Crystal & Space group & Method & Net moment [μB/atom] \\
\hline
orthorhombic SrPbCu2O4 & Imm2 & r2SCAN & 0.0 \\
trigonal Co2Ir3Pd3 & P-3m1 & r2SCAN & 0.7 \\
K3Cu3NiF12 & R-3m & r2SCAN & 0.1 \\
hexagonal Sr2MnBi2 & P-6m2 & r2SCAN & 0.0 \\